Calculations on a free-standing (100) film of 6 cation layers cut from monoclinic (P21/c) HfO2 (with 1 H2O taken up on each face per 27 Å² cell) with r2SCAN+rVV10 (remark: not checked against measurements) yield a mean nearest-neighbor cation–anion distance in cation layer 1 from the surface (two-face average) of 2.103 Å, a mean nearest-neighbor cation–anion distance in cation layer 2 from the surface (two-face average) of 2.123 Å and a mean nearest-neighbor cation–anion distance in cation layer 3 from the surface (two-face average) of 2.125 Å. Calculations on a freestanding Hf0.5Zr0.5O2 membrane with (011) faces and 8 cation layers, derived from the polar oIII polymorph (Pca2_1) (polar axis c, Hf and Zr in alternate planes, 1×2 cell, with 3 × (OH⁻ added on the positive face and H⁺ added on the negative face) per 75 Å² cell) with r2SCAN+rVV10 (remark: not checked against measurements; it may have no barrier to the lower form; only metastable) yield a mean bond length in cation plane 1 from the P+ surface of 2.085 Å, a mean bond length in cation plane 2 from the P+ surface of 2.147 Å, a mean bond length in cation plane 3 from the P+ surface of 2.146 Å, a mean bond length in cation plane 4 from the P+ surface of 2.149 Å, a mean bond length in cation plane 5 from the P+ surface of 2.146 Å and a mean bond length in cation plane 6 from the P+ surface of 2.140 Å.